We ran DFT (r2SCAN) on boundary diffusion of Si in hcp Ru along the (10-12)[1-210] symmetric tilt boundary (remark: this method missed its lab check; may depend on the cell's width) and found that its migration barrier of the Si interstitial or interstitialcy (along [10-1-1]) is 3.01 eV.